Computed values

Compound & Symmetry & Functional & Result \\
\hline
Rb$_{2}$Cd$_{2}$TeO$_{6}$ & C2/m & r2SCAN & V$_{zz}$(Rb) -10.6 ×10²¹ V/m²; asymmetry parameter of the electric field gradient at Rb 0.37; magnitude of C$_{Q}$(Rb) 34.1 MHz; max. NQR freq. (Rb) 17.5 MHz; V$_{zz}$(Cd) 8.98 ×10²¹ V/m²; asymmetry parameter of the electric field gradient at Cd 0.18 \\
BaAg$_{2}$S$_{2}$ & Pnma & r2SCAN & electron band mass 0.27 m0 \\
TiSn(PO4)2 & P21/m & r²SCAN with spin–orbit coupling & valence-band spin splitting 0.00 meV; valence-band spin-splitting strength α$_{v}$ 0.00 eV Å; conduction-band spin splitting 0.00 meV; linear spin-splitting coefficient of the conduction band 0.00 eV Å \\
Y$_{7}$Pd$_{2}$Se$_{2}$ & Imm2 & r2SCAN & n(Y 4d) per atom summed over filled states 2.0; centroid of the occupied Y 4d PDOS (E$_{F}$ = 0) -1.85 eV; n(Pd 4d) per atom summed over filled states 9.2; centroid of the occupied Pd 4d PDOS (E$_{F}$ = 0) -3.62 eV; n(Se 4p) per atom summed over filled states 4.7; centroid of the occupied Se 4p PDOS (E$_{F}$ = 0) -4.72 eV \\
PaHI$_{6}$ & C2/m & r²SCAN+rVV10 shifted to the HSE06 gap & refractive index n (λ → ∞) 2.20; optical permittivity ε$_{opt}$ 4.85; 589 nm refractive index 2.39; optical birefringence (λ → ∞) 0.308; birefringence at a wavelength of 589 nm 0.403; photon energy hν at the 1 per micron onset of direct absorption 2.46 eV \\
Sc$_{3}$Zr$_{3}$FeBi$_{2}$ & P$\bar{6}$2m & r2SCAN & mean atomic volume 22 A^3/atom \\
BaSrB$_{2}$O$_{5}$ & P2$_{1}$/c & r2SCAN & Bader volume averaged over Ba sites 25.2 Å^3; Bader volume averaged over Sr sites 17.4 Å^3; Bader volume averaged over B sites 1.7 Å^3; Bader volume averaged over O sites 17.3 Å^3 \\
CaPtAl$_{4}$ & Pmma & r2SCAN & bare conduction-electron plasma energy E$_{p}$ 3.15 eV; minimum unscreened plasma energy over polarizations 3.00 eV; position of the lowest plasmon resonance 14.95 eV; α$_{s}$ (opaque sample) 43 %; luminous transmittance of a 10 nm thick film 12 %; energy width ΔE of the hyperbolic window 0.00 eV \\